[SCAN] ordered Ta0.5Nb0.5Ge2 [P2]: calculated energy band gap = 0.00 eV
[DFT (PBE)] Al3As2Sb [P3m1]: mean atomic volume = 25.7 Å^3/atom
[LDA (VWN)] Co2HfSi2 [I4/mmm], P = 12 GPa: DOS near E_F (about ±0.2 eV) = 0.477 states/eV per atom
[DFT (PBEsol)] Zr3GeO8 [Pmm2]: electron band mass = 0.49 m_e